Formula	System	Functional	Remark	Result
elementary step CH2C(CH)CH2O* + O* → CH2C(C)CH2O* + OH* on Ru(10-15)	-	rev-vdW-DF2	not checked against measurements	reaction energy (each species adsorbed separately) -0.33 eV
elementary step MoO(C2H5)F3* + H* → MoOF3* + C2H6* on Mo(110)	-	rev-vdW-DF2	this method puts whole depositions too far uphill	reaction energy (each species adsorbed separately) 0.12 eV
Si(100)-(2×1):H with one H on each dimer atom	etch step (*Si)2(*SiH)GeH + F2(g) → (*Si)2GeHF + *SiHF (F2 breaking the Ge-Si dimer bond; Ge in place of the reacting Si atom), 1.18 nm² cell	RPBE//r2SCAN+rVV10	not checked against measurements	reaction energy (from the separated reactants to the product) -6.11 eV; reaction energy (from the separated reactants to the product, at the best site found) -6.25 eV
the reaction Al(CH2CHCH2)* → Al* + CH2CHCH2* on Al/Co-terminated CoAl(110)	-	r2SCAN+rVV10//rev-vdW-DF2	this method puts whole depositions too far uphill; the slab's lower magnetic state isn't used	reaction energy (each species adsorbed separately) 0.31 eV
decomposition of chemisorbed or physisorbed C2H5 to surface-bound C2H4 and H on Si/Ti-terminated Ti5Si3(0001)	-	rev-vdW-DF2	not checked against measurements; the program warned about an electronic state	reaction energy (each species adsorbed separately) -0.72 eV
organosilicate glass (SiCOH) with one methyl group to each Si (modelled as Si22C22O33H66)	reaction Si-CH3 + H2 → Si-H + CH4 of one molecule with one Si-CH3 bond, mean over 3 typical bonds	PBE0-D3(BJ) on r2SCAN+rVV10 geometries	the same calculation in r2SCAN+rVV10 missed its lab check on reaction energies; the glass is a bond-switching model	reaction energy (from the free gas and the empty glass, with the by-product removed to the gas, negative if favourable) -0.07 eV
reaction Ni(acac)2* → Ni(acac)* + acac* on Si-terminated NiSi2(111)	acac: acetylacetonate	optB88-vdW//rev-vdW-DF2	this method puts whole depositions too far uphill	reaction energy (each species adsorbed separately) -1.65 eV
otherwise H-terminated Si(001)-(2×1)	reaction SiH2(g) → SiH2* (addition to dangling bonds; the Si atom bridges the two sites) at the two atoms of one dimer (bare Ge and bare Ge), 2.36 nm² cell	rev-vdW-DF2//r2SCAN+rVV10	not checked against measurements; a structure isn't fully relaxed	reaction energy (from the separated reactants to the product, at the best site found) -2.98 eV
O(2×1)/W(110) (θ = 0.50 ML, threefold hollow)	reaction MoO2Cl2 → MoO2Cl* + Cl* (dissociative adsorption), 1.13 nm² cell	RPBE//r2SCAN+rVV10	not checked against measurements; other bonds change too	reaction energy (from the separated reactants to the product) -0.40 eV
COOH(ads) → CO(ads) + OH(ads) on mixed-terminated (Ni/Si) NiSi(111)	-	RPBE//rev-vdW-DF2	not checked against measurements	reaction energy (each species adsorbed separately) -0.87 eV
AlH(CH3)* ⟶ Al(CH3)* + H* at the Al-terminated (110) facet of γ-phase TiAl	-	rev-vdW-DF2	this method puts whole depositions too far uphill	reaction energy (each species adsorbed separately) -0.55 eV
BHCl2(ads) → BCl2(ads) + H(ads) on the Ni(111) surface	-	r2SCAN+rVV10//rev-vdW-DF2	not checked against measurements	reaction energy (each species adsorbed separately) 0.04 eV
the reaction CoCl2* + Si* → CoCl* + SiCl* on Co(0001)	-	optB88-vdW//rev-vdW-DF2	this method puts whole depositions too far uphill	reaction energy (each species adsorbed separately) 0.13 eV
dissociation of adsorbed Al(CH3) into Al* and CH3* on Al/Rh-terminated RhAl(110)	-	RPBE//rev-vdW-DF2	this method puts whole depositions too far uphill	reaction energy (each species adsorbed separately) 1.29 eV
Ir(PF3)2(ads) → Ir(PF3)(ads) + PF3(ads) on mixed-terminated (Al/Ir) IrAl(110)	-	r2SCAN+rVV10//rev-vdW-DF2	this method puts whole depositions too far uphill	reaction energy (each species adsorbed separately) 0.05 eV
amorphous TiO2 surface bearing 4.1 OH groups per nm²	reaction SiMe3(NMe2) → SiMe3* + NMe2* (SiMe3(NMe2) = (dimethylamino)trimethylsilane), 1.46 nm² cell	r2SCAN+rVV10	not checked against measurements; one patch of a glass that a learned potential made	reaction energy (from the separated reactants to the adsorbed products, with the surface annealed) -1.31 eV
β-Si3N4(0001) surface with 6.0 NH2 groups and 6.0 NH groups per nm²	etch step (*N)2TiF2 + H2O(g) → (*N)TiF2(OH) + *NH (H2O breaking the Ti-N back bond; once the site has reacted with 1 HF; Ti in place of the reacting Si atom; the site also has a dative bond to *NH2), 1.50 nm² cell	RPBE//r2SCAN+rVV10	not checked against measurements; other bonds change too	reaction energy (from the separated reactants to the product, at the best site found) -0.83 eV
the reaction SiHN(C(CH3)(NCH3))(CH3)* → SiN(C(CH3)(NCH3))(CH3)* + H* on Ni-terminated δ-Ni2Si(100) (axes b < a < c)	-	rev-vdW-DF2	not checked against measurements; the surface itself rearranges	reaction energy (each species adsorbed separately) 0.05 eV
amorphous organosilicate dielectric (SiCOH) averaging 0.67 methyl groups per silicon atom (simulated as Si27C18O45H54)	reaction Si-CH3 + CH3OH → Si-OCH3 + CH4 of one molecule with one Si-CH3 bond, at one 1.84 Å bond picked for a low transition state and for a low product, with the attacked Si bonded to 3 O and 1 C, and the leaving C to 3 H and 1 Si at angles of 109°, 112° and 112° to the bond	r2SCAN+rVV10	this method missed its lab check on reaction energies; the glass is a bond-switching model	reaction energy (from the free gas and the empty glass, with the by-product removed to the gas, negative if favourable) -1.42 eV
elementary step CH3C(C)CH3* + * → CH3C(C)CH2* + H* on TaSi2(10-12) with Si termination	-	RPBE//rev-vdW-DF2	not checked against measurements; the surface itself rearranges	reaction energy (each species adsorbed separately) 0.04 eV
amorphous SiO2 surface bearing 4.1 OH groups per nm²	reaction O-H* + MoOF4 → O-MoOF3* + HF, 1.45 nm² cell	rev-vdW-DF2//r2SCAN+rVV10	not checked against measurements; one patch of a glass that a learned potential made; the slab has a lower form	reaction energy (from the separated reactants to the adsorbed products) -0.59 eV; reaction energy (from the separated reactants to the separated products) -0.34 eV; desorption energy of the gaseous product 0.25 eV
dissociation of SiI3N(C(CH3)(NCH3))(CH3)* into SiI2N(C(CH3)(NCH3))(CH3)* and I* on the Si-terminated (011) surface of MnP-type RhSi (axes b < a < c)	-	r2SCAN+rVV10//rev-vdW-DF2	not checked against measurements; a lower, chelated state may have been missed	reaction energy (each species adsorbed separately) -2.12 eV
HCOO(ads) → CO2(ads) + H(ads) on the Cu(111) surface	-	r2SCAN+rVV10//rev-vdW-DF2	not checked against measurements	reaction energy (each species adsorbed separately) 0.37 eV
reaction H2* + I* → HI* + H* on Al-terminated θ-CuAl2(001)	-	r2SCAN+rVV10//rev-vdW-DF2	not checked against measurements	reaction energy (each species adsorbed separately) 1.55 eV